Simulation summary

With r2SCAN on HSE06 geometries, we obtain for P_N-B_Ga in gallium mononitride (charge +1, spin 1/2, about Cs symmetry, nucleus: Ga with 3 N at 1.92 to 1.93 Å and 1 P at 2.26 Å, 2.26 Å from the atom with the most spin) (remark: this charge is never the stable one; the isotropic part lacks core polarization; in a test radical the isotropic part was over 25% off the all-electron value) an isotropic ⁶⁹Ga hyperfine coupling a of -42.3 MHz and an axial ⁶⁹Ga hyperfine coupling b (A∥ = a + 2b) of 2.21 MHz.